Q: What does GGA-PBEsol give for Mg_Na in monoclinic NaOH (P2₁/m) (1/8 substitution) (remark: doubtful)?
A: The net magnetic moment of the simulation cell (spin only) is 0.125 μB and the maximum atom-resolved spin moment is 0.002 μB.

Task: estimate the HSE result for H substituting for O (6-fold site) in Ca6SnO8 (Fm-3m) (1 in 16) (remark: doubtful).
Answer: net magnetic moment of the simulation cell (spin only) 0.500 μB and maximum atom-resolved spin moment 0.028 μB

Task: estimate the r2SCAN+rVV10 result for Sc_Ca in scheelite CaWO₄ (1/8 substitution).
Answer: net magnetic moment of the simulation cell (spin only) 1 μB and maximum atom-resolved spin moment 0.192 μB

Q: What does r2SCAN+D3(BJ)-ATM give for Sb_S in 1T-PtS₂ (1/18 substitution) (remark: doubtful)?
A: The net magnetic moment of the simulation cell (spin only) is 0.407 μB and the maximum atom-resolved spin moment is 0.052 μB.

Task: estimate the r2SCAN+rVV10 result for Sb_Fe in rhombohedral BiFeO₃ (1/8 substitution).
Answer: net magnetic moment of the simulation cell (spin only) 3 μB and maximum atom-resolved spin moment 3.882 μB

Q: What does MGGAC give for Ge substituting for P in RaCd2P2 (P-3m1) (1 in 12) (remark: doubtful: the moment doesn't fit the electron count, so bands are partly filled on this k-mesh)?
A: The net magnetic moment of the simulation cell (spin only) is 0.556 μB and the maximum atom-resolved spin moment is 0.102 μB.

Q: What does TASK give for N substituting for O (site 1 of 4) in MgSn2ZnO4 (Pm) (1 in 16)?
A: The net magnetic moment of the simulation cell (spin only) is 0.997 μB and the maximum atom-resolved spin moment is 0.259 μB.

Task: estimate the r²SCAN result for S_Cl in Ba₄As₂ClI (P2/m) (1/4 substitution).
Answer: net magnetic moment of the simulation cell (spin only) 1 μB and maximum atom-resolved spin moment 0.368 μB

Q: What does GGA-PBEsol give for Zn_N in AgBC₄N₄ (P-43m) (1/16 substitution)?
A: The net magnetic moment of the simulation cell (spin only) is 1 μB and the maximum atom-resolved spin moment is 0.665 μB.

Task: estimate the r2SCAN+rVV10 result for v_Y⁰ in Ca₃Y₃AgS₈ (R-3m) (30-atom supercell).
Answer: net magnetic moment of the simulation cell (spin only) 1 μB and maximum atom-resolved spin moment 0.242 μB

Task: estimate the DFT-LDA result for Sb_Ga⁰ (site 3 of 5) in ordered Ga₀.₆₂₅Al₀.₃₇₅Sb (Cm) (48-atom supercell).
Answer: net magnetic moment of the simulation cell (spin only) 0.080 μB and maximum atom-resolved spin moment 0.020 μB

Q: What does r²SCAN give for v_Ge⁰ (site 9 of 11) in SnGe₁₁Si₂ (Cm) (42-atom supercell) (remark: doubtful)?
A: The net magnetic moment of the simulation cell (spin only) is 0.209 μB and the maximum atom-resolved spin moment is 0.034 μB.

Task: estimate the DFT-LDA result for Ir_Co (next to 2 B) in Co₂₁Ga₂B₆ (Fm-3m) (1/21 substitution) (remark: doubtful).
Answer: net magnetic moment of the simulation cell (spin only) 9.971 μB

Task: estimate the GGA-PBEsol result for Cu_Mn in tetragonal perovskite KMnF₃ (I4/mcm) (1/8 substitution).
Answer: net magnetic moment of the simulation cell (spin only) 4 μB and maximum atom-resolved spin moment 4.252 μB

Task: estimate the r²SCAN result for Ir_Ni in BaNiO₃ (P6₃mc) (1/6 substitution) (remark: doubtful).
Answer: net magnetic moment of the simulation cell (spin only) 1 μB and maximum atom-resolved spin moment 0.595 μB

Q: What does r²SCAN give for v_Si⁰ (site 4 of 6) in ordered Sn₀.₁Ge₀.₃Si₀.₆ (Cm) (30-atom supercell) (remark: doubtful: the moment doesn't fit the electron count, so bands are partly filled on this k-mesh)?
A: The net magnetic moment of the simulation cell (spin only) is 0.667 μB and the maximum atom-resolved spin moment is 0.096 μB.